crystal	system	theory	remark	Zr 3d5/2 core-level binding energy (CLBE, from the surface's pre-adsorption vacuum level, aligned to one measured peak) [eV]
hydroxylated m-ZrO2(-111) slab with 4.5 bridge-bonded OH per nm² of surface	surface Zr atom (bonded to 6 O, and to N of the adsorbate; 1.6 Å below the adsorbate-free surface's top heavy atom) beside intact adsorbed NH3, coverage 0.75 per nm²	HSE06 ΔSCF on r2SCAN+rVV10 geometries	its lab check passed, but had no case like this; its calibration, in a metal, may not carry over; a bond of the surface opens; less sure for a transition metal in a compound	185.77